{"formula": "Rh6AuIn5", "sg": "Cmmm", "case": "(100) surface", "xc": "r2SCAN meta-GGA", "workfunction [eV]": 4.64}
{"formula": "ZrTiMo (001) surface", "sg": "Imma, #74", "xc": "r2SCAN meta-GGA", "workfunction [eV]": 3.60}